Calculated properties

We ran hybrid DFT (HSE06) on an O vacancy with added 2 F near the interface of amorphous SiO2 on amorphous InGaZnO4 (0.7 Å into the amorphous InGaZnO4 from interface 2) (remark: one site in one model) and found that its net spin moment, q = 0 is 0.00 μB.
We ran r2SCAN+rVV10 on a free-standing (111) slab of polar orthorhombic (Pca21) ZrO2 with 5 cation layers (P ∥ c, 6 H2O(ads) per face, 46 Å² cell) (remark: not checked against measurements) and found that its d_avg(OH–cation) for 2-fold coordination at the negative polar surface is 2.16 angstrom, its ⟨q_Bader⟩ for OH coordinated by 2 cations on the negative polar face is -0.69 e, its mean Bader charge of H2O bound to no cations (at the polarization's negative face) is 0.00 e, its mean bond length ⟨d⟩ between H2O and its 1 cation neighbour on the face with negative bound charge is 2.25 angstrom and its average Bader charge of H2O coordinated to 1 cation on the negatively polarized surface is 0.00 e.
When a Ga atom (neighbours O at 1.82, 1.83, 1.87 and 1.89 Å; nearest metal In at 3.01 Å; 2.6 Å from the defect) at interstitial H (charge +1; as a hydroxyl; nearest metals Zn at 2.4 Å, Zn at 2.5 Å, Zn at 2.6 Å, Ga at 2.6 Å and In at 2.6 Å) in a-InGaZnO4 (cooling rate 270 K/ps) is calculated with LAK ΔSCF on r2SCAN geometries (remark: not checked against measurements; a learned potential made the glass; without the cell's charged background, about 0.2 eV higher per unit of positive charge), the ΔBE(Ga 2p) relative to the Ga mean in the defect-free film is -0.08 eV.
When the reaction ZnCl2* → ZnCl* + Cl* on Rh(111) precovered with 11.9 Zn per nm² (1.01 nm² cell) is calculated with rev-vdW-DF2 (remark: this method missed its lab check on clean surfaces' barriers; the surface itself rearranges; an adsorbed state may be short-lived), the Ea from the adsorbed reactant is 0.01 eV.
We ran LC-ωPBE-D3(BJ)/SMD//B3LYP-D4 on the hydrolysis of the Ge–H bond in the germanium cluster model GeH(GeH3)2–H in aqueous solution (2 additional explicit water molecules, pure water, direct pathway without an adduct) (remark: this method missed its lab check; ωB97M-V's barriers for Ge and SiGe are far above those from measured etch rates) and found that its free energy of activation ΔG_act (25 °C, max. rise from reactants or any prior minimum) is 217.1 kJ mol⁻¹ and its log10 of the per-bond transition state theory rate in s⁻¹ at 25 °C in pure H2O is -25.2.
When B_Si in zircon-type hafnium silicate (charge +1, spin 1, about C2v symmetry, nucleus: Hf with 8 O at 2.05 to 2.32 Å, 2.32 Å from the atom with the most spin, mean of 2 alike) is calculated with r2SCAN on HSE06 geometries (remark: a lower, rearranged state exists; the isotropic part lacks core polarization), the A_iso(¹⁷⁷Hf) is -5.57 MHz and the dipolar ¹⁷⁷Hf hyperfine coupling constant T (A∥ = a_iso + 2T) is -0.35 MHz.
We ran optB88-vdW//rev-vdW-DF2 on rutile cobalt(II) fluoride (remark: not checked against measurements; open d shells are described poorly without a U) and found that its ΔfH at T = 298 K, harmonic, referenced to Co(s) + F2(g) at p(F2) = 1 bar is -1.904 eV atom⁻¹.
We ran r2SCAN+rVV10 on wurtzite GaN with Sc on 8.33% of the cation sites ((0001) film at -3% biaxial strain, one quasi-random Ga44Sc4N48 cell) and found that its mean Born effective charge of Ga, ⊥ c is 2.61 e, its mean Born effective charge of gallium parallel to the c axis is 2.77 e, its mean Born effective charge of Sc, ⊥ c is 3.05 e, its mean Born effective charge of scandium parallel to the c axis is 3.13 e, its mean Born effective charge of N, ⊥ c is -2.64 e and its mean Born effective charge of nitrogen parallel to the c axis is -2.80 e.
We ran transition-state theory on rev-vdW-DF2//r2SCAN+rVV10 on the reaction W(CO)6 → W(CO)5* + CO* (dissociative adsorption) on clean Ru(0001) (lateral cell area of 1.01 nm²) (remark: r2SCAN+rVV10 missed its lab check on barriers; a lower path may exist) and found that its decadic logarithm of the kinetic constant in 1/s for an intermediate crossing the barrier at 100 °C is 8.8, its decadic logarithm of the kinetic constant in 1/s for an intermediate crossing the barrier at 200 °C is 9.6, its decadic logarithm of the kinetic constant in 1/s for an intermediate crossing the barrier at 300 °C is 10.1 and its decadic logarithm of the kinetic constant in 1/s for an intermediate crossing the barrier at 400 °C is 10.5.
When monoclinic (P21/c) Hf0.5Zr0.5O2 with Y on 6.25% and Sc on 6.25% of cation sites and compensating vacancies on 3.12% of O sites (fully relaxed, single Hf14Zr14Y2Sc2O62 SQS) is calculated with r2SCAN+rVV10, the average Bader charge of Y is 2.24 e, the average Bader charge of Hf is 2.71 e, the average Bader charge of Zr is 2.67 e, the average Bader charge of Sc is 2.12 e and the average Bader charge of O is -1.36 e.
When HfI4 adsorbed on a full inhibitor layer of butanethiol (bound by BuSH + OH* → C4H9S* + H2O; 3.3 per nm²) on amorphous HfO2 with 6.7 OH per nm² (1.19 nm² cell) is calculated with rev-vdW-DF2//r2SCAN+rVV10 (remark: not checked against measurements; includes a rearrangement of the surface; one patch of a glass that a learned potential made), the molecular adsorption energy, E(surface + molecule) − E(surface) − E(molecule) is -0.96 eV.
We ran rev-vdW-DF2 on SiCl2F2 surface species on a NbSi2(10-12) slab with silicon termination (remark: this method missed its lab check) and found that its ΔE_ads (negative for stable adsorption) is -0.33 eV and its formation energy referenced to gas-phase HF, SiH4, HCl and H2 is -4.46 eV.
When the reaction TiF4* + Al* → TiF3* + AlF* on Al-terminated γ-TiAl(110) is calculated with harmonic transition-state theory on RPBE//rev-vdW-DF2 (remark: may include the slab's own magnetism; the saddle is only one stage's, and another may be higher; DFT didn't follow the whole path), the log10 of the reverse rate coefficient in s⁻¹ per surface site at 300 °C, for unit coverages of the reacting species is 6.3.
We ran r2SCAN+rVV10 on an Al atom (bonded to 2 C and Cl, and to O of the surface) of intact adsorbed AlMe2Cl on α-cristobalite SiO2 (101) with a trimethylsiloxy grafting density of 2.4 nm⁻² and a surface OH density of 2.4 nm⁻² (coverage 0.61 × 10¹⁴ cm⁻²) (remark: one of several forms of this termination) and found that its aluminum–carbon bond length is 1.96 angstrom, its aluminum–chlorine bond length is 2.16 angstrom, its distance from adsorbate Al to the bonded surface O atom is 1.96 angstrom and its vertical offset Δz from the highest non-H atom of the pre-adsorption surface is -1.7 angstrom.
We ran r2SCAN+rVV10 on the reaction 1/2 S2(g) → S(surface) on S-adsorbed Ir(111) (θ = 5.2 S/nm², initially adsorbate-free surface) (A = 0.76 nm² per surface cell) (remark: this method missed its lab check) and found that its mean differential reaction energy over the range from zero to this coverage is -3.24 eV and its average reaction energy from 3.9 per nm² to this coverage is -3.15 eV.
When polar Pca2₁ ZrO2 with anion-site N at 3.12% and charge-compensating O vacancies at 1.56% of the O sites (zero stress, Zr32O61N2 supercell, lowest-energy unconstrained polarization switching path found for 32 formula units) is calculated with r2SCAN+rVV10 (remark: not checked against measurements; its saddle is one of uniform reversal), the energy barrier to polarisation reversal, ΔEb is 29.8 meV per formula unit.
When aluminum (Al) (space group Fm-3m) ([100] tensile test under a steady hydrostatic tensile preload of 2 GPa, otherwise free to deform, stress and strain zeroed after preloading) is calculated with DFT-PBEsol, the σ_true (tension, ε = 15%) is 7.75 GPa and the σ_true (tension, ε = 17.5%) is 8.56 GPa.
When an inhibitor layer of hexanethiol (bound by HexSH → C6H13S* + ½ H2) on clean Cu(111) (slab cell with a surface area of 1.48 nm²) is calculated with optB88-vdW//r2SCAN+rVV10 (remark: r2SCAN+rVV10 missed its lab check on layers' densities and losses), the saturation coverage, until sites run out or further molecules gain over 1.3 eV less than the first is 6.1 molecules per nm².
When the gas-phase reaction SbCl2(NiPr2) → SbCl2 + NiPr2 is calculated with a collision-limit estimate on PBE0-D3(BJ) (remark: not checked against measurements), the log10 k∞ (s⁻¹), upper bound, 200 °C is -4.5, the log10 k∞ (s⁻¹), upper bound, 300 °C is -0.2 and the log10 k∞ (s⁻¹), upper bound, 400 °C is 2.8.
We ran PBEsol + Boltzmann transport with a constant mean free path on tetragonal dimolybdenum boride (space group I4/mcm) (r2SCAN lattice parameters and atomic positions) (remark: the same calculation in r2SCAN missed its lab check; the lattice has imaginary phonons at 295 K in one or more functionals) and found that its single-band carrier concentration at 295 K from the absolute value of the mean RH is 6.94 ×10²² cm⁻³ and its μH/λ at 295 K (mean free path λ in nm) is 1.22 cm²/Vs.
When one added water molecule (whole or as two hydroxyls) in amorphous Ga-Zn oxide (Ga:Zn = 1:1) (at a site beside a void where it rests at charge 0 as two hydroxyls, with O bonded to Zn at 1.96 Å, Zn at 2.02 Å, Zn at 2.14 Å, and O bonded to Zn at 1.95 Å, Zn at 1.99 Å, Zn at 2.35 Å) is calculated with DD-PBE0 (remark: a learned potential made the glass; not checked against measurements, and a related check on crystals missed; one site in one model), the ΔE(molecule → 2 OH) is -0.17 eV.
We ran CCSD(T)//ωB97X-D3(BJ) on the gas-phase dissociative ionization e⁻ + GeH2(iBu) → GeH(iBu)⁺ + H + 2 e⁻ (remark: not checked against measurements) and found that its 0 K thermochemical limit for the reaction is 10.37 eV.
We ran ωB97X-D3(BJ) on gaseous YCp2⁺ (singlet, cation of: bis(cyclopentadienyl)yttrium) and found that its Hirshfeld atomic charge of Y is 0.88 e and its net charge on each Cp ligand from Hirshfeld population analysis is 0.06 e.
We ran r2SCAN+SOC + Boltzmann transport with a constant mean free path on dihafnium sulfide (Hf2S) (space group P63/mmc) (r2SCAN lattice parameters and atomic positions) (remark: the same calculation in r2SCAN missed its lab check) and found that its single-band carrier concentration at 295 K from the absolute value of the mean RH is 0.635 ×10²² cm⁻³ and its μH/λ at 295 K (mean free path λ in nm) is 3.99 cm²/Vs.